Simulation summary

Q: What does r2SCAN meta-GGA give for ZnY3 (P4/mmm)?
A: The volume per atom is 28.2 Å³ per atom.

Q: What does r2SCAN+U+rVV10 give for InFe2I8 (Cm)?
A: The spacing between the uppermost valence band and the next one of like spin is 0.06 eV.

Q: What does r2SCAN+U shifted to the HSE06 gap give for CeBa2SbO6 (C2/m)?
A: The index of refraction at 589 nm approximately perpendicular to the bc-plane is 1.95, the refractive index n_b at 589 nm is 1.95 and the index of refraction at 589 nm for light polarized 7° from the c-axis is 1.96.

Task: estimate the r2SCAN meta-GGA result for Sn5La2Ge (I4mm).
Answer: La 5d projected DOS at the Fermi level (states/eV per La atom) 0.31, La 4f projected DOS at the Fermi level (states/eV per La atom) 0.18, Sn 5s projected DOS at the Fermi level (states/eV per Sn atom) 0.045, Sn 5p projected DOS at the Fermi level (states/eV per Sn atom) 0.32, Ge 4s projected DOS at the Fermi level (states/eV per Ge atom) 0.032 and Ge 4p projected DOS at the Fermi level (states/eV per Ge atom) 0.31

Task: estimate the r2SCAN shifted to the HSE06 gap result for Y2TlLiS4 (Cmcm).
Answer: refractive index n_a at 589 nm 2.58, refractive index n_b at 589 nm 2.59 and real part of the refractive index for E ∥ c at 589 nm 2.53

Q: What does r2SCAN+rVV10 give for Sn4AsSe6 (Cc)?
A: The electric field gradient V_zz at As is -14.5 ×10²¹ V/m², the EFG asymmetry parameter η at the As site is 0.35, the magnitude of the As quadrupole coupling constant is 109 MHz and the highest zero-field quadrupole resonance frequency of the As nuclei is 55.7 MHz.

Task: estimate the r2SCAN+U+rVV10 shifted to the HSE06 gap result for Cs2LiVI6 (C2/m).
Answer: long-wavelength index of refraction 2.06, ε_∞ 4.23, index of refraction at 589 nm 2.46, long-wavelength birefringence 0.020, birefringence at 589 nm 0.211 and direct absorption onset at α = 1 μm⁻¹ 2.05 eV

Task: estimate the r2SCAN meta-GGA result for Sc3FeAl3Ge2 (P-62m).
Answer: magnitude of the Ge quadrupole coupling constant 23.6 MHz and highest zero-field quadrupole resonance frequency of the Ge nuclei 3.93 MHz

Task: estimate the r2SCAN+rVV10 result for C13H11NOS (P21).
Answer: average Bader volume of C 10.1 Å^3, average Bader volume of H 6.1 Å^3, average Bader volume of O 18.5 Å^3, average Bader volume of N 13.7 Å^3 and average Bader volume of S 24.7 Å^3

Task: estimate the r2SCAN+rVV10 result for Ca2FeRuB2 (P-4m2) (remark: metallic, and in good metals electrons carry most of the heat).
Answer: bulk-to-shear modulus ratio 1.26, longitudinal wave speed c_L 4.95 km s⁻¹, transverse sound velocity 3.08 km s⁻¹, average speed of sound 3.39 km s⁻¹, T_D 380 K and amorphous limit of the lattice thermal conductivity 0.87 W/m-K

Task: estimate the r2SCAN meta-GGA result for In3Pd2RhLa3 (P-62m).
Answer: reflectivity at 450 nm 47 %, reflectivity at 550 nm 48 %, reflectivity at 633 nm 50 % and reflectivity at 650 nm 51 %

Task: estimate the r2SCAN+rVV10 result for Ba6AsS2I3 (C2/m).
Answer: 3p-projected electron count per S site in the occupied bands 5.4, sulfur 3p band centre (filled states only, Fermi level at zero) -4.01 eV, 5p-projected electron count per I site in the occupied bands 5.7 and iodine 5p band centre (filled states only, Fermi level at zero) -5.48 eV

Q: What does r2SCAN+rVV10 give for Fr2SiS3 (C2/m)?
A: The ΔE_f is -1.31 eV atom⁻¹.

Task: estimate the r2SCAN+rVV10 result for PbTlNa2Cl6 (R3).
Answer: NN Na–Cl separation 2.72 angstrom, NN Tl–Cl separation 2.81 angstrom and NN Pb–Cl separation 2.86 angstrom

Q: What does r2SCAN meta-GGA give for CrNiRhIr (Pmm2)?
A: The electronic density of states at the Fermi level N(E_F) is 0.95 per eV per atom.

Task: estimate the HSE06 hybrid DFT result for MnGe13Si17P (Pm).
Answer: computed minimum direct band gap 0.85 eV

Task: estimate the r2SCAN meta-GGA result for Mg7Ca (Fm-3m).
Answer: interband ε_2 at 0.5 eV 121, interband ε_2 at 0.75 eV 34, interband ε_2 at 1 eV 19, interband ε_2 at 1.25 eV 9.7, interband ε_2 at 1.5 eV 7.4 and interband ε_2 at 2 eV 3.6

Task: estimate the r2SCAN+U result for MgFeVP4O14 (P1).
Answer: spontaneous magnetization 0.14 T

Task: estimate the r2SCAN meta-GGA result for Sn2Ni9S2 (I-4m2) (remark: metallic, and in good metals electrons carry most of the heat).
Answer: bulk-to-shear modulus ratio 2.53, longitudinal wave speed c_L 5.52 km s⁻¹, transverse sound velocity 2.81 km s⁻¹, average speed of sound 3.15 km s⁻¹, T_D 399 K and amorphous limit of the lattice thermal conductivity 1.1 W/m-K

Q: What does HSE06 hybrid DFT give for CaZnP14 (Pnma)?
A: The computed band gap in the presence of spin-orbit coupling is 1.89 eV.

Q: What does r2SCAN+rVV10 give for Sr2OIF (Cmme)?
A: The magnitude of the O quadrupole coupling constant is 1.01 MHz, the highest zero-field quadrupole resonance frequency of the O nuclei is 0.281 MHz, the electric field gradient V_zz at I is -4.86 ×10²¹ V/m², the EFG asymmetry parameter η at the I site is 0.18, the magnitude of the I quadrupole coupling constant is 80.8 MHz and the highest zero-field quadrupole resonance frequency of the I nuclei is 24.1 MHz.

Task: estimate the r2SCAN+U result for V3O5F (P-1).
Answer: volume per atom 10.2 Å³ per atom

Q: What does r2SCAN meta-GGA give for Mg2AgGa2Al2 (C2/m)?
A: The electric field gradient V_zz at Ga is 4.05 ×10²¹ V/m², the EFG asymmetry parameter η at the Ga site is 0.88, the magnitude of the Ga quadrupole coupling constant is 16.8 MHz, the highest zero-field quadrupole resonance frequency of the Ga nuclei is 9.40 MHz, the electric field gradient V_zz at Al is 1.33 ×10²¹ V/m² and the EFG asymmetry parameter η at the Al site is 0.10.

Q: What does r2SCAN+rVV10 give for Tl3NaCs2Br6 (C2/m)?
A: The electron effective mass for density of states calculations is 0.49 m0, the electron effective density of states (Nc) at 300 K is 8.5e+18 per cm³, the splitting between the lowest and second-lowest conduction bands is 1.00 eV, the effective mass of a hole (m*_h) is 2.7 m0, the DOS effective mass m*_DOS (holes) is 4.4 m0 and the N_V (300 K) is 2.3e+20 per cm³.